Simulation summary

With r2SCAN+rVV10 with HSE06 band edges, we obtain for Bi vacancy in BiScS3 (space group P21/m) (remark: further charges may be stable) an emission width at 300 K (hole capture at charge 0) of 0.43 eV.

Calculations on O incorporated on the As sublattice in ordered AlSb₀.₅As₀.₅ (space group I4̄2d) (defect formation energy minimized over growth conditions) with r2SCAN+rVV10 with HSE06 band edges (remark: further charges may be stable) yield a formation energy with Fermi level at valence band top (charge +1) of 2.08 eV, a formation energy with Fermi level at valence band top (charge 0) of 3.03 eV and a formation energy with Fermi level at valence band top (charge -1) of 3.88 eV.

With DFT (r2SCAN), we obtain for the (001) surface of Ca3Ag2Zn (space group P4/mmm) (ending in Ag over Ca and Zn and, on the other side, ending in Ca over Ag, Ca and Zn) a mean surface energy of 0.84 J/m² and a mean tensile surface stress averaged over directions of 0.0 N/m.

With DFT (r2SCAN), we obtain for a (103)-oriented YMnRuSi₂ surface (space group I4̄m2) (outermost layer half a plane of Mn, subsurface Si) a work function of 3.9 eV.

Calculations on Li incorporated on the Cd sublattice in Cd₂OSe (space group I4̄2d) (defect formation energy minimized over growth conditions) with r2SCAN with HSE06 band edges yield a formation energy with Fermi level in mid gap of 0.85 eV.

With hybrid DFT (HSE06), we obtain for W incorporated on the In sublattice complexed with a Zn vacancy in InGaZnO₄ (space group P2/m) (compositionally ordered alloy) (remark: W_In(+3) may not be converged) a binding energy (positive if they attract) (Fermi level at mid-gap) of 2.39 eV.

Calculations on a random alloy of Y3.75Zr1.25Ge3 (space group P63/mcm) with DFT (r2SCAN) yield an energy of formation of -0.9 eV/atom.

With hybrid DFT (HSE06), we obtain for F incorporated on the Se sublattice in Ag₂CdSnSe₂S₂ (space group Fmm2) a transition level above valence band (+1/0) of 0.89 eV and a transition level below conduction band (+1/0) of 0.01 eV.

With hybrid DFT (HSE06), we obtain for P (space group Pm) a calculated layer band gap of 1.82 eV.

Calculations on an interstitial H atom in BiIn₃S₄ (space group Cc) with hybrid DFT (HSE06) yield a transition level above valence band (+1/0) of 1.19 eV and a transition level below conduction band (+1/0) of 0.01 eV.

Calculations on a Sn vacancy in BaSnS₃ (space group Pnma) with hybrid DFT (HSE06) yield a transition level above valence band (+2/0) of 1.07 eV, a transition level below conduction band (+2/0) of 0.61 eV, a transition level above valence band (0/-2) of 1.54 eV and a transition level below conduction band (0/-2) of 0.15 eV.

With hybrid DFT (HSE06), we obtain for Li incorporated on the Cd sublattice in ordered Mg₀.₂₅Cd₀.₂₅Zn₀.₅Te (space group I4̄2m) (remark: further charges may be stable) a transition level above valence band (0/-1) of 0.07 eV and a transition level below conduction band (0/-1) of 2.17 eV.

Calculations on Si incorporated on the Al sublattice in normal spinel MgAl₂O₄ (defect formation energy minimized over growth conditions) with r2SCAN with HSE06 band edges (remark: further charges may be stable) yield a formation energy with Fermi level in mid gap of -0.07 eV.

Calculations on a (010)-oriented Zn₃(AsO₄)₂ surface (space group P2₁/c) (outermost layer half a plane of Zn, subsurface O, from the bulk band edges) with hybrid DFT (HSE06) yield an ionization energy of 8.3 eV.

Calculations on a chemically disordered alloy of Lu₀.₃₇₅Sc₀.₆₂₅VO₄ (space group I4₁/amd) with hybrid DFT (HSE06) yield a calculated band gap with spin-orbit coupling of 4.26 eV and a calculated gap bowing of 0.08 eV.

With r2SCAN with HSE06 band edges, we obtain for interstitial O in Ba2GaNbO6 (space group Fm-3m) (remark: further charges may be stable) a transition level above valence band (+1/0) of 0.93 eV, a transition level below conduction band (+1/0) of 3.88 eV, a transition level above valence band (0/-2) of 3.28 eV and a transition level below conduction band (0/-2) of 1.53 eV.

With DFT (r2SCAN), we obtain for a (101)-oriented ordered Mg₀.₅Zn₁.₅Hf surface (space group P4/mmm) (outermost layer HfZn, subsurface MgZn) a surface energy of 1.7 J/m2.

Calculations on a dilute W solute in NiZnSb (space group F-43m) with DFT (r2SCAN) (remark: it replaces Zn) yield a heat of solution at saturation of 0.95 eV and a change of volume of 1.6 Å³ per solute atom.

With DFT (r2SCAN), we obtain for a chemically disordered alloy of Ba₀.₉Sr₀.₁MoO₄ (space group I4₁/a) a mean nearest neighbour distances (Ba–O) of 2.76 Å and a mean nearest neighbour distances (Sr–O) of 2.66 Å.

With DFT (r2SCAN), we obtain for a (010)-oriented BaSrAuGe₂Si surface (space group Fmmm) (outermost layer half a plane of BaSr, subsurface AuGe₂Si) a work function of 1.9 eV.

With hybrid DFT (HSE06), we obtain for Mg on Hf's site next to Sr on Hf's site in HfO2 (space group Pca21) (remark: the host may rearrange around Mg_Hf–Sr_Hf(-2)) a transition level above valence band (-2/-4) of 2.08 eV and a transition level below conduction band (-2/-4) of 4.00 eV.

With r2SCAN+rVV10, we obtain for a (001)-oriented ordered Hg₀.₅Zn₀.₅Te surface (space group I4̄2d) (outermost layer Zn (out of HgZn), subsurface 2 Te and, on the other side, outermost layer Hg (out of HgZn), subsurface 2 Te) a mean surface energy of 0.39 J/m² and a mean tensile surface stress averaged over directions of 0.2 N/m.

With hybrid DFT (HSE06), we obtain for N on O's site next to Ti on Zr's site in monoclinic ZrO2 (space group P21/c) a transition level above valence band (+4/+3) of 1.09 eV, a transition level below conduction band (+4/+3) of 4.12 eV, a transition level above valence band (+3/+2) of 1.96 eV, a transition level below conduction band (+3/+2) of 3.25 eV, a transition level above valence band (+2/-1) of 2.00 eV and a transition level below conduction band (+2/-1) of 3.21 eV.

With DFT (r2SCAN), we obtain for a (010)-oriented SrNb₈O₁₄ surface (space group Pbam) (outermost layer half a plane of O, subsurface O) a calculated gap at face of 0.00 eV.

Calculations on a (100)-oriented olivine-type LiScSiO₄ surface (outermost layer Sc, subsurface 2 O) with DFT (r2SCAN) yield a filled surface states above valence top of 0.84 eV, an empty surface states below conduction bottom of 1.61 eV and a tensile surface stress averaged over directions of -0.4 N/m.

Calculations on a (010)-oriented IrBi₂ surface (space group P2₁/c) (outermost layer Bi, subsurface Ir) with r2SCAN+rVV10 yield a surface energy of 1.1 J/m2.

With hybrid DFT (HSE06), we obtain for S incorporated on the F sublattice in C₁₈H₆F₆N₂O₄ (space group P2₁/c) (on the 4e position, fractional coordinates 0.33, 0.02, 0.72) a transition level above valence band (0/-1) of 1.96 eV and a transition level below conduction band (0/-1) of 1.44 eV.

Calculations on an interstitial H atom in La₂SiO₅ (space group C2/c) (defect formation energy minimized over growth conditions) with r2SCAN with HSE06 band edges yield a formation energy with Fermi level in mid gap of 0.69 eV.

Calculations on a neutral Ru vacancy in Ta2Ru3Zn (space group P4/mmm) (site 1c at 0.5 0.5 0, Ru-rich) with DFT (r2SCAN) yield a unrelaxed formation energy of 2.06 eV and a change of net moment of 0.0 μB.

Calculations on N incorporated on the Se sublattice in Ga₅P₃Se₃ (space group Pmm2) (2h site at (0.5, 0.34, 0.73), under the most favorable growth conditions for the defect) with r2SCAN with HSE06 band edges (remark: further charges may be stable) yield a formation energy with Fermi level at valence band top (charge +1) of 2.04 eV, a formation energy with Fermi level at valence band top (charge 0) of 1.93 eV and a formation energy with Fermi level at valence band top (charge -1) of 2.42 eV.

Calculations on interstitial Te in ordered MgTe₀.₂₅Se₀.₇₅ (space group R3m) with r2SCAN+rVV10 with HSE06 band edges (remark: further charges may be stable) yield a transition level above valence band (0/-1) of 2.23 eV and a transition level below conduction band (0/-1) of 0.23 eV.

With DFT (r2SCAN), we obtain for a (101)-oriented LiBrO₄·H₂O surface (space group C2/c) (outermost layer half a plane of O, subsurface half a plane of O and H) a filled surface states above valence top of 0.37 eV and a tensile surface stress averaged over directions of 0.4 N/m.